Simulation summary

PBEsol run on scandium indium tin carbide (Sc4InSnC2) (P-6m2) finished: bulk modulus = 95 GPa
MACE-MPA-0 (machine-learned potential) run on ZrVP (P-62m) finished: bulk modulus = 188 GPa
r²SCAN run on SrMg2SbBi (P3m1) finished: bulk modulus = 39 GPa
PET-MAD-S 1.6 (machine-learned potential) run on La2Y4SnSiC2 (I4/mmm) finished: bulk modulus = 76 GPa